Calculations on the CoAl$_{5}$ (10$\bar{1}$0) surface (space group #164) (9.7 Å thick film) with EAM (force field) yield a surface energy of 1.09 J/m².